Simulation summary

Formula  Symmetry  System  Method  Remark  Electron affinity [eV]  measured
InGaSe2  Cm  sheet, 2 layers  PBE+D3(BJ)  doubtful  4.3  -
HfTiO4 (hafnium titanate)  I4_1md  (110) surface plane, slab thickness = 4.7 Å  PW91  -  4.1  -
TiSnS4(110)  Imma  slab thickness = 7.6 Å  hybrid DFT (HSE06)  doubtful: the cells may differ in a second way, such as a distortion that only some of them made, so their differences needn't come from the stated change  5.4  -
Ba2SnO4 (dibarium stannate)  -  (001) surface slab, thickness: approx. 13 Å  WC  -  1.3  -
tetragonal germanium oxide(100)  -  slab thickness = 4.5 Å  RPBE  -  6.1  -
MoCoSi  F-43m  (110) surface, 7.8 Å film  DFT (PBEsol)  -  4.8  -
BiSbSTe2  R3m  sheet, 1 layer  r2SCAN+D3(BJ)  doubtful  4.8  -
rock-salt AgCl  Fm-3m  (001) surface, 21.8 Å film  DFT-LDA  -  4.9  AgCl (Fm-3m): electron affinity 3 eV
anatase hafnium dioxide(001)  -  slab thickness = 13.2 Å  PW91  -  2.5  HfO2 (phase not stated): electron affinity 2.5 eV
Y2O3 (yttrium(III) oxide)  R-3c  (0001) surface plane, slab thickness = 5.1 Å  DFT-LDA  -  0.9  Y2O3 (Ia-3): electron affinity 1.84 eV
PbGeSSe(110)  Pmn2_1  slab thickness = 7.6 Å  HSE06@PBE  -  3.4  -
CsNaF2(11-20)  R-3m  slab thickness = 9.5 Å  HSEsol  -  0.9  -
LuCuNI(11-20)  P3m1  slab thickness = 5.6 Å  DFT (PBEsol)  -  2.8  -
ScIn2GaO6  P-6m2  (11-20) surface, 6.9 Å film  DFT (PBE)  -  4.2  -
SnSiO4(110)  C222_1  slab thickness = 15.8 Å  HSE06@PBE  -  5.4  -
diamond-cubic Ge  Fd-3m  (111) surface, 10.0 Å film, hydrogen-capped  DFT (PBEsol)  -  4.2  -
WMoS3Te  Pmn2_1  2D sheet, 1 layer thick  PBE+D3(BJ)  doubtful  4.3  -
rock-salt caesium chloride(001)  -  slab thickness = 13.8 Å  DFT (PBE)  -  1.0  -
Sc2InAlN4  C2/m  (010) surface, 7.9 Å film  DFT (PBE)  -  3.4  -
Al4SiO8(001)  C2/m  slab thickness = 22.3 Å  DFT-LDA  -  4.4  -
LiCuS(101)  P4_2/mmc  slab thickness = 12.7 Å  PBE+D3  -  2.3  -
SrSnS3  Pnma  (010) surface, 3.9 Å film  HSE06@PBE  -  3.5  -
YGaSe3  P3m1  2D sheet, 1 layer thick  HSE06@PBE  doubtful  6.2  -
K2RbCl3(110)  I4/mmm  slab thickness = 12.7 Å  PBE+D3  -  1.2  -
MgCdTe2(11-20)  P3m1  slab thickness = 9.3 Å  DFT-LDA  -  3.8  -
Te8Se  C2  (100) surface, 14.8 Å film  DFT (PBE)  -  4.1  -
HgZn4S5(11-20)  R3m  slab thickness = 5.8 Å  PBEsol+D3(BJ)  -  3.7  -
GaInO3(0001)  R-3  slab thickness = 4.7 Å  DFT (PBEsol)  -  4.0  -
GaAlPAs  P3m1  (11-20) surface, 9.8 Å film  HSE06@PBE  -  3.6  -
Sb4Se3S3  Pmn2_1  2D sheet, 1 layer thick  HSE06@PBE  doubtful  4.1  -
GeSb2S2Te2  R3m  2D sheet, 1 layer thick  rev-vdW-DF2  doubtful  5.2  -
SiGe5  I-4m2  (100) surface, 8.0 Å film, hydrogen-capped  DFT (PBEsol)  -  3.4  -